At the HSE06 level, Cs incorporated on the Rb sublattice (Cs(Rb)) (10-fold site) in Rb5CoTeO2 (#123) (site fraction 1/20) shows a computed gap between filled and empty levels of 1.855 eV, a net spin moment of the cell of 8 μB and a largest spin moment on one atom of 1.941 μB.
At the mBEEF level, O incorporated on the N sublattice (O(N)) in Li7AuN2 (#65) (site fraction 1/12) (remark: doubtful: it includes the strain energy of another functional's geometry) shows a substitution energy of -4.43 eV.
At the vdW-DF3-opt2 level, a sheet of TaMoS4 (#51) (3 ML) shows a computed band gap of 0.00 eV.
At the r2SCAN level, a neutral Ar interstitial (Ar(i)) in CaIr2Ge2 (#139) (supercell size: 25 atoms) shows a largest shift of a host atom of 0.417 Å.
According to HSE06, a (100) film of Pt4In (t_film ≈ 9 Å, surface ∥ parent {310}_cubic, outermost Pt → Ir) has a work function of 4.86 eV.
At the r2SCAN+D3(BJ) level, the (010) Sr5CaO6 surface (#12) (5.4 Å thick film) shows an ionization energy of 2.80 eV.
According to PBEsol, Hf3Zr2CN4 (#139) has a volume of 11.7 Å³/atom.
According to r2SCAN, Ni incorporated on the Co sublattice (Ni(Co)) in MgZrIrCo (#216) (site fraction 1/8) (remark: doubtful) has a net spin moment of the cell of 2.47 μB.
At the BLYP level, the (10-10) surface of Ti6BP2 (P-62m) (22.6 Å film) shows a density of states within about 0.2 eV of the Fermi level of 0.711 states/eV per atom.
According to optPBE-vdW, NbFeIrAl (#216) has a computed band gap of 0.00 eV.
According to r2SCAN, the (110) ordered W0.1Mo0.9 surface (#123) (6.6 Å thick film) (remark: doubtful) has a density of states within about 0.2 eV of the Fermi level of 0.757 states/eV per atom.
According to PBEsol, the (101) TaCo4Al5 surface (#123) (11.1 Å thick film) has a surface energy of 2.96 J/m2.
According to PBEsol, a (10-10) film of RuCoCu (about 9 Å thick) has a work function of 4.76 eV.
At the r2SCAN+rVV10 level, CrCu8 (#139) shows a density of states within about 0.2 eV of the Fermi level of 0.328 states/eV per atom, a spin polarisation near the Fermi level of -6.31 % and a largest spin moment on one atom of 3.522 μB.
According to HSEsol, the (010) CdSnAsSb surface (#9) (17.9 Å thick film) has a computed smallest direct gap of 0.780 eV.
According to PBEsol, Mg2Hg2Se3S (#6) has a mean electron effective mass of 0.09 m_e.
At the PET-OMAD-S (machine-learned potential) level, the (110) D4 silver antimony telluride surface (9.0 Å thick film) shows a surface energy of 0.23 J/m2.
According to optPBE-vdW, the (10-10) CoPtCu4 surface (#164) (6.7 Å thick film) has a work function of 4.94 eV.
At the MS0 level, S incorporated on the As sublattice (S(As)) in CuAl3As2Se2 (#115) (site fraction 1/8) (remark: doubtful: it includes the strain energy of another functional's geometry) shows a substitution energy of 0.73 eV.
At the r2SCAN level, a neutral Hf monovacancy (V(Hf)) (site 2 of 3) in ordered Hf0.6Zr0.4N (#8) (supercell size: 30 atoms) shows a density of states within about 0.4 eV of the Fermi level of 0.289 states/eV per atom.
According to PBEsol, the (010) Y6Rh5Pd surface (#65) (14.4 Å thick film) has a work function of 3.53 eV.
At the PBEsol level, a neutral O interstitial (O(i)) in Ca2ScPt4Si3 (#21) (supercell size: 30 atoms) shows a largest shift of a host atom of 1.444 Å.
According to r2SCAN, a neutral Y monovacancy (V(Y)) in YZnGa2 (#123) (vs. pure elements, 32 atoms/cell) has a formation energy of 3.31 eV.
At the r2SCAN level, InGa3P2As2 (#38) shows a computed widest gap near the Fermi level of 0.951 eV and a computed gap between filled and empty levels of 0.951 eV.
According to PET-OMat-S (machine-learned potential), the (100) MgIrGe surface (#129) (8.2 Å thick film) has a surface energy of 1.24 J/m2.
At the SevenNet-0 (machine-learned potential) level, TiPtSO3 (#8) shows a formation energy of -1.41 eV/atom.
At the r2SCAN level, Ag incorporated on the Zn sublattice (Ag(Zn)) (6-fold site) in zinc orthotitanate (#95) (site fraction 1/8) shows a substitution energy of 3.79 eV.
According to PET-OMat-S (machine-learned potential), Pd8AuSn6 (#148) has a formation energy of -0.43 eV/atom.
At the HSE06 level, the (001) SnF3 surface (#225) (4.3 Å thick film) shows a computed smallest direct gap of 4.683 eV.
At the PBEsol+DMFT level, Co2ZrSi2 (#139) shows a largest lasting moment of a d shell in the paramagnet of 0.116 μB and a largest instantaneous moment of a d shell of 1.355 μB.
At the vdW-DF-cx level, neutral interstitial Ti (Ti(i)) in Ti3SiO8 (#8) (supercell size: 36 atoms) shows a net spin moment of the cell of 2 μB and a largest spin moment on one atom of 0.835 μB.
At the PBEsol level, CuGePSe (R3m) shows a volume of 20.1 Å³/atom.